PBEsol ΔSCF on r²SCAN+rVV10 geometries gives a surface Co atom (bonded to 9 Co, and to O of the adsorbate; 0.1 Å above the adsorbate-free surface's top heavy atom; one of 3 alike) beside intact adsorbed OH on bare Co(0001) (coverage 1.19 per nm²) (remark: its calibration, in a metal, may not carry over; about the mean of a spin-split line) a Co 2p3/2 core-level binding energy (CLBE, Fermi-level reference, aligned to one measured peak) of 778.19 eV.